DFT results

[HSEsol] MoW3S8, sheet (remark: doubtful: it includes the strain energy of another functional's geometry): energy of mixing from WS2 and MoS2 as such sheets = -1.525 meV/atom